gaseous SeCl(NCO), name: chloro(isocyanato)selenium by r2SCAN-D4//ωB97X-D3(BJ) (remark: not checked against measurements) -> vertical ionization energy 8.91 eV, ionization energy (adiabatic) 8.80 eV, EA_vert 0.86 eV, electron affinity (adiabatic) 2.46 eV, first VDE of the corresponding monoanion 3.51 eV
gaseous SnCl(NMe2)2, name: chlorobis(dimethylamido)tin by r2SCAN-D4//ωB97X-D3(BJ) (remark: not checked against measurements) -> vertical ionization energy 7.09 eV, EA_vert 1.79 eV, electron affinity (adiabatic) 2.47 eV, first VDE of the corresponding monoanion 2.77 eV
gaseous HfCl2Br2, name: dibromodichlorohafnium by PBE0-D3(BJ)//ωB97X-D3(BJ) (remark: not checked against measurements) -> vertical ionization energy 10.69 eV, ionization energy (adiabatic) 10.40 eV, EA_vert 0.74 eV, electron affinity (adiabatic) 1.21 eV, first VDE of the corresponding monoanion 2.24 eV
gaseous Ta(tBu)Cl4, name: (tert-butyl)tetrachlorotantalum by r2SCAN-D4//ωB97X-D3(BJ) (remark: not checked against measurements) -> vertical ionization energy 9.58 eV, ionization energy (adiabatic) 7.88 eV, EA_vert 1.73 eV, electron affinity (adiabatic) 2.02 eV, first VDE of the corresponding monoanion 2.24 eV
gaseous Pt(CO)2, name: dicarbonylplatinum by r2SCAN-D4//ωB97X-D3(BJ) (remark: not checked against measurements) -> vertical ionization energy 9.14 eV, EA_vert 0.96 eV, electron affinity (adiabatic) 1.19 eV, first VDE of the corresponding monoanion 1.23 eV
gaseous Hf(CF3)Cl3, name: trichloro(trifluoromethyl)hafnium by r2SCAN-D4//ωB97X-D3(BJ) (remark: not checked against measurements) -> vertical ionization energy 10.81 eV, AIE (cation rearranges) 9.69 eV, EA_vert 1.01 eV, electron affinity (adiabatic) 1.53 eV, first VDE of the corresponding monoanion 2.47 eV
gaseous As(SiH3)2, name: bis(silyl)arsenic by r2SCAN-D4//ωB97X-D3(BJ) (remark: not checked against measurements) -> vertical ionization energy 8.92 eV, AIE (cation rearranges) 8.03 eV, EA_vert 1.91 eV, electron affinity (adiabatic) 2.16 eV, first VDE of the corresponding monoanion 2.33 eV
gaseous MoCpH(CO), name: carbonyl(cyclopentadienyl)hydridomolybdenum by B2GP-PLYP-D3(BJ)//ωB97X-D3(BJ) (remark: not checked against measurements) -> vertical ionization energy 6.99 eV, ionization energy (adiabatic) 6.80 eV, EA_vert 1.03 eV
gaseous FeI3, name: iron triiodide by CCSD(T)//ωB97X-D3(BJ) (remark: not checked against measurements) -> vertical ionization energy 9.15 eV, AIE (cation rearranges) 9.12 eV, electron affinity (adiabatic) 4.07 eV
gaseous NbBr2, name: niobium dibromide by r2SCAN-D4//ωB97X-D3(BJ) (remark: not checked against measurements) -> vertical ionization energy 8.31 eV, ionization energy (adiabatic) 7.82 eV, EA_vert 1.43 eV
gaseous BaI2, name: barium diiodide by PBE0-D3(BJ)//ωB97X-D3(BJ) (remark: not checked against measurements) -> vertical ionization energy 8.30 eV, AIE (cation rearranges) 7.71 eV, electron affinity (adiabatic) 1.20 eV
gaseous BMe(AsH3), name: (arsine)(methyl)boron by CCSD(T)//ωB97X-D3(BJ) (remark: not checked against measurements; a ground state's spin is unsure) -> vertical ionization energy 7.91 eV, ionization energy (adiabatic) 6.60 eV
gaseous Ga(OH2), name: aquagallium by PBE0-D3(BJ)//ωB97X-D3(BJ) (remark: not checked against measurements) -> vertical ionization energy 5.26 eV, ionization energy (adiabatic) 5.17 eV, EA_ad (anion is a loosely bound fragment complex) 0.53 eV, vertical detachment energy (VDE) of the anion as a loosely bound fragment complex 0.70 eV
gaseous AlMe(NH2)2, name: diamido(methyl)aluminium by B2GP-PLYP-D3(BJ)//ωB97X-D3(BJ) -> vertical ionization energy 9.17 eV
gaseous InI, name: indium monoiodide by B2GP-PLYP-D3(BJ)//ωB97X-D3(BJ) (remark: not checked against measurements) -> vertical ionization energy 8.69 eV, electron affinity (adiabatic) 0.62 eV
gaseous Cu(acac)(CO), name: (acetylacetonato)(carbonyl)copper by B2GP-PLYP-D3(BJ)//ωB97X-D3(BJ) (remark: not checked against measurements) -> vertical ionization energy 8.44 eV, ionization energy (adiabatic) 8.07 eV